Calculated properties

HSE06 run on 3C-SiC in F-43m, carbon-site cobalt, relaxed off-site Co, interstitial–vacancy-like configuration, defect charge +1 (remark: from a small supercell, whose images affect the defect strongly; rough, as a distortion around the defect is nearly unstable) finished: on-site force constant of Co (softest direction) = 11.3 eV/Å², on-site force constant of Co (intermediate direction) = 23.0 eV/Å², on-site force constant of Co (stiffest direction) = 23.0 eV/Å²
HSE06 run on AlAs, aluminum-site cobalt, defect charge -1, spin magnetic moment 3 μB finished: on-site force constant of Co (in any direction) = 8.7 eV/Å²
r2SCAN run on MgO, magnesium-site cobalt, neutral defect with 3 unpaired electrons finished: on-site force constant of Co (in any direction) = 11.7 eV/Å²
HSE06 run on diamond (C), substitutional cobalt impurity, defect charge of +1 (remark: from a small supercell, whose images affect the defect strongly) finished: on-site force constant of Co (in any direction) = 40.7 eV/Å²
HSE06 run on bixbyite In2O3 in Ia-3, Co on In's site, S6-symmetric In site, neutral finished: on-site force constant of Co (softest direction) = 21.0 eV/Å², on-site force constant of Co (intermediate direction) = 21.7 eV/Å², on-site force constant of Co (stiffest direction) = 21.7 eV/Å²